DFT results

compound; symmetry; system; functional; result
HfWO4; I-4m2; -; DFT-PBEsol; density of states within about 0.2 eV of the Fermi level 0.451 states/eV per atom
Mg2RuIn; P6_3/mmc; -; DFT-HSE06; density of states within about 0.2 eV of the Fermi level 0.369 states/eV per atom
RuNiPtAl; F-43m; -; DFT-PBEsol; "density of states within about 0.2 eV of the Fermi level 1.456 states/eV per atom; mean Fermi velocity 1.613 10⁵ m/s"
Ti2ScN; R-3m; -; DFT-r2SCAN; "density of states within about 0.2 eV of the Fermi level 1.043 states/eV per atom; mean Fermi velocity 2.018 10⁵ m/s; shear modulus (Hill average) 61.16 GPa; Young's modulus (Hill average) 157.6 GPa; elastic constant C11 272.0 GPa; elastic constant C12 60.21 GPa"
Nb5Ag; Cmmm; -; TPSS; density of states within about 0.2 eV of the Fermi level 0.953 states/eV per atom
Nb3Mo3PbGe; R3; -; OFR2; density of states within about 0.2 eV of the Fermi level 0.449 states/eV per atom
RbCd4Bi3; P4/mmm; -; DFT-r2SCAN; density of states within about 0.2 eV of the Fermi level 0.117 states/eV per atom
PtPdGeSi; Pm; uniaxial ε_[001] = +2%, ε_⊥ = 0; DFT-r2SCAN; "density of states within about 0.2 eV of the Fermi level 0.262 states/eV per atom; energy relative to the unstrained cell 4.382 meV/atom; uniaxial stress, positive in tension 4.401 GPa"
Co2Cu5Al; R-3m; +1.5% uniaxial deformation along [0001]; DFT-PBEsol; "density of states within about 0.2 eV of the Fermi level 0.625 states/eV per atom; spin polarisation near the Fermi level -44.49 %; largest spin moment on one atom 1.590 μB; energy relative to the unstrained cell 2.016 meV/atom; uniaxial stress, positive in tension 3.757 GPa"
BaZnInGa2; Imm2; -; DFT-r2SCAN; "density of states within about 0.2 eV of the Fermi level 0.347 states/eV per atom; shear modulus (Hill average) 30.09 GPa; Young's modulus (Hill average) 75.13 GPa; Poisson's ratio (Hill average) 0.248; longitudinal speed of sound in a polycrystal 3.755 km/s; transverse speed of sound in a polycrystal 2.172 km/s"
CrNiCo4Al2; R-3m; -; DFT-PBEsol; "density of states within about 0.2 eV of the Fermi level 1.016 states/eV per atom; spin polarisation near the Fermi level 30.00 %; shear modulus (Hill average) 75.57 GPa; Young's modulus (Hill average) 202.1 GPa; elastic constant C11 374.6 GPa; elastic constant C12 149.4 GPa"
TiMo2Si3Ge3; C2; -; DFT-PBEsol; density of states within about 0.2 eV of the Fermi level 0.401 states/eV per atom